crystal & symmetry & case & functional & remark & result \\
\hline
δ-HfN & - & S substitutional on N, S doping level: 12.5% & PBE & - & electronic DOS in a window of about ±0.4 eV centered on the Fermi energy 0.277 states/eV per atom \\
D019 ZrNi3 & P6_3/mmc & Cu substitutional on Ni, 1 in every 18 substituted & r2SCAN & - & electronic DOS in a window of about ±0.4 eV centered on the Fermi energy 0.349 states/eV per atom \\
fluorite-type PtIn2 & - & Zn substitutional on In, 1 in every 16 substituted & PBEsol & - & electronic DOS in a window of about ±0.4 eV centered on the Fermi energy 0.406 states/eV per atom \\
TiAgZn3P4 & P-43m & Te substitutional on P, 1 in every 16 substituted & PBE & doubtful & electronic DOS in a window of about ±0.4 eV centered on the Fermi energy 0.322 states/eV per atom \\
TiVO4 & Cmmm & neutral Ti-on-V antisite, under +1% of biaxial strain in the (001) plane ({001} on the underlying tetragonal axes), 24-atom cell & PBE & - & electronic DOS in a window of about ±0.4 eV centered on the Fermi energy 0.333 states/eV per atom; spin polarization near EF 89.27 %; total spin magnetic moment of the cell 2.999 μB; max. atomic spin moment ms 1.131 μB \\
Ti3TlC & Pm-3m & neutral Tl vacancy, 35-atom cell & PBEsol & - & electronic DOS in a window of about ±0.4 eV centered on the Fermi energy 0.834 states/eV per atom \\
Rh3Al & P6_3/mmc & Ga substitutional on Al, 1 in every 6 substituted & LDA & - & electronic DOS in a window of about ±0.4 eV centered on the Fermi energy 0.939 states/eV per atom \\
Ta2Nb3N5 & P-6m2 & neutral Nb-site vacancy (site 1 of 2), 40 atoms per supercell & r2SCAN+SOC & - & electronic DOS in a window of about ±0.4 eV centered on the Fermi energy 0.198 states/eV per atom \\
CSi7 & P-4m2 & P substitutional on C, 1 in every 4 substituted & LAK & - & electronic DOS in a window of about ±0.4 eV centered on the Fermi energy 0.097 states/eV per atom \\
Ru3Cu & P-6m2 & Ag substitutional on Cu, Ag doping level: 25% & SCAN & - & electronic DOS in a window of about ±0.4 eV centered on the Fermi energy 0.724 states/eV per atom \\
BIn3Sb2As2 & Amm2 & - & PBEsol & - & electronic DOS in a window of about ±0.4 eV centered on the Fermi energy 0.167 states/eV per atom \\
SnSi4C2Ge3 & Cm & P substitutional on Ge (site 3 of 3), 1 in every 9 substituted & r2SCAN+D3(BJ)-ATM & - & electronic DOS in a window of about ±0.4 eV centered on the Fermi energy 0.094 states/eV per atom \\
Pt2SSe2Te & Pm & Bi substitutional on Te, 1 in every 4 substituted & r2SCAN & - & electronic DOS in a window of about ±0.4 eV centered on the Fermi energy 0.243 states/eV per atom \\
L10 PtZn & - & - & PBEsol & - & electronic DOS in a window of about ±0.4 eV centered on the Fermi energy 0.213 states/eV per atom \\
C49 HfSi2 & Cmcm & - & WC & - & electronic DOS in a window of about ±0.4 eV centered on the Fermi energy 0.245 states/eV per atom \\
YCo2Ge2 & I4/mmm & As substitutional on Ge, 1 in every 10 substituted & PBEsol & doubtful: the average over energy may be far from the value at the Fermi level itself, and can even change the other way & electronic DOS in a window of about ±0.4 eV centered on the Fermi energy 0.706 states/eV per atom \\